DFT results

Bi2Se2S (R-3m) was studied in the study of doping limits (r2SCAN+rVV10, against HSE06's band edges), where its E_CBM − E_pin for n-type doping equals -0.37 eV and its p-type pinning energy relative to the VBM equals -0.10 eV.